At the DFT (PBEsol) level, AuNb5 (space group P2/m) shows a volume per atom of 17 Å³ per atom.